Calculated properties

A molybdenum-on-niobium substitution (Mo$_{Nb}$) in Ta$_2$NbCN$_2$ (#156) (sublattice concentration 1/4) was studied in MS0, where its mean density of states in a window of roughly ±0.4 eV centred on E$_F$ equals 0.361 states/eV per atom.

Within r2SCAN, Hg$_2$Zn$_3$Se$_4$Te (#44) is found to have a theoretical band gap E$_g$ of 0.21 eV.

Within r2SCAN, the PtPdNi$_2$(11$\bar{2}$0) surface (#166) (4.0 Å thin film) is found to have a mean density of states in a window of roughly ±0.2 eV centred on E$_F$ of 0.944 states/eV per atom, a near-E$_F$ spin polarization of -59.68 % and a maximum spin magnetic moment on a single atom of 1.020 μB.

A neutral Co-on-Nb antisite in Nb3Co (Pm-3n) (32-atom cell) was studied in HSE06, where its mean density of states in a window of roughly ±0.4 eV centred on E$_F$ equals 0.605 states/eV per atom.